First-principles data

clean W(110), reaction HfI4 → HfI3* + I* at a full inhibitor layer of bis(dimethylamino)dimethylsilane (bound by SiMe2(NMe2)2 → SiC4H12N* + C2H6N*; 1.3 per nm²), less one molecule per cell,, 1.48 nm² surface unit cell by r²SCAN+rVV10 -> reacting Hf-I distance at the transition state 4.15 angstrom, reacting I-W distance at the transition state 3.58 angstrom